Calculated properties

With RPBE on rescaled r2SCAN geometries, we obtain for the bound I–vacancy pair, with the vacancy on the Sc site, in cubic Al<sub>3</sub>Sc intermetallic in Pm-3m, cubic (remark: not checked against measurements; the small cell strains the interstitial, raising its energy) a log10 of the vacancies per host atom needed to trap half of the I (100 °C) of -32.7, a log10 of the vacancies per host atom needed to trap half of the I (400 °C) of -18.6 and a log10 of the vacancies per host atom needed to trap half of the I (800 °C) of -12.0.